Calculated properties

hcp Er / PBE+D3 (remark: 4f moments left out) / site-resolved spin magnetic moment of Er: 0.00 μ_B [observed: ordered moment = 9 μB (hcp, for Er, neutron diffraction)]